DFT results

Formula	Space group	Case	Method	Result
ordered Hf0.2Zr0.8Zn	P4/mmm, No. 123	+0.8% axial strain in the [100] direction	PET-OMat-S (machine-learned potential)	energy difference ΔE with respect to the unstrained lattice 0.172 meV/atom; uniaxial stress (+ tensile, − compressive) 0.370 GPa
Pd3Cu3Au2	Cmmm	+2% biaxial strain in the (001) plane	SevenNet-l3i5 (machine-learned potential)	energy difference ΔE with respect to the unstrained lattice 4.090 meV/atom; mean in-plane stress (negative in compression) 2.057 GPa
Hf3N4Zr2	C2/m, No. 12	(001) plane strained biaxially by -1.2%	MACE-MPA-0 (machine-learned potential)	energy difference ΔE with respect to the unstrained lattice 5.149 meV/atom; mean in-plane stress (negative in compression) -5.320 GPa
V8CrMo3	C2/m	+0.5% biaxial strain in the (100) plane	PET-MAD-S 1.6 (machine-learned potential)	energy difference ΔE with respect to the unstrained lattice 0.551 meV/atom; mean in-plane stress (negative in compression) 1.241 GPa